r²SCAN gives Sr3Al2As4 (C2/c) (+1.5% biaxial strain in the (100) plane, other dimensions held) a static dielectric constant of 16.5.
LDA+U predicts that zinc selenide (+0.75% strain applied along the [110] axis) has a static dielectric constant of 9.5. Experiment gives unstrained ZnSe (zincblende, F-43m) a static permittivity of 9.2.
GGA-PBEsol predicts that Mg2CdZnSe4 (P-42m, No. 111) has a static dielectric constant of 8.8.
GGA-PBEsol predicts that CaInAsO (P63mc) (remark: doubtful) has a static dielectric constant of 16.7.
GGA-PBEsol predicts that CsLi2AsBr6 (R-3, No. 148) has a static dielectric constant of 9.9.
GGA-PBEsol gives FrK4Br5 (Immm, No. 71) (+1.2% strain applied along the [010] axis) a static dielectric constant of 7.0.
r²SCAN gives RbHg2InSe4 (I222) a static dielectric constant of 8.5.
GGA-PBEsol gives Cs3Rb2CuSb2 (R-3m, No. 166) a static dielectric constant of 14.7.
GGA-PBEsol predicts that Ca4AsPO (I4mm, No. 107) has a static dielectric constant of 26.2.
GGA-PBEsol gives monoclinic AgCNS a static dielectric constant of 13.1.
PBEsol+D4 gives CsRbNa2S2 (P4mm, No. 99) a static dielectric constant of 8.9.
GGA-PBEsol predicts that MgCdZn4Se2Te4 (C222, No. 21) (applied [100]–[010] shear of +3.6%) (remark: doubtful) has a static dielectric constant of 11.0.
GGA-PBEsol gives Cd2BeZnS2Se2 (Pm, No. 6) a static dielectric constant of 9.5.
r²SCAN gives Cs2Li3I5 (C2/m) (at 4 GPa) a static dielectric constant of 6.7.
GGA-PBEsol gives Sc2YAlN4 (P3m1, No. 156) (in the unit cell of Sc2InAlN4) a static dielectric constant of 12.4.
GGA-PBEsol predicts that CsKTe (P4_2/mmc, No. 131) has a static dielectric constant of 7.3.
r²SCAN predicts that ordered In0.25Al0.75Sb (I-42m, No. 121) ((100) biaxial strain, ε_∥ = +2%, ε_⊥ = 0) (remark: doubtful) has a static dielectric constant of 13.3.
GGA-PBEsol predicts that Mg4SeTe3 (R3m) (-1.6% biaxial strain in the (0001) plane) has a static dielectric constant of 7.8.
r²SCAN predicts that BaZnTe2O7 (Ama2) (at 7.5 GPa) has a static dielectric constant of 13.1.
GGA-PBEsol predicts that Ba2SnTe3 (C2/m, No. 12) has a static dielectric constant of 27.3.
GGA-PBEsol predicts that ZnSnS3 (R-3, No. 148) (remark: doubtful) has a static dielectric constant of 13.4.
r²SCAN predicts that Cs2KZrOH5 (I4mm) (-0.5% uniaxial strain along [100]) has a static dielectric constant of 9.8.
GGA-PBEsol predicts that K6B2AsP3 (P1, No. 1) has a static dielectric constant of 9.6.
LDA+U gives rubidium orthovanadate (I-42m, No. 121) a static dielectric constant of 6.6.